Computed values

Crystal, Space group, Case, Method, Density of states within about 0.4 eV of the Fermi level [states/eV per atom], Energy relative to the unstrained cell [meV/atom], "Uniaxial stress, positive in tension [GPa]"
Y4Hf2As5P, "Cm, no. 8", [010] axis strained uniaxially by +2.4%, DFT (PBEsol), 0.288, 5.077, 3.158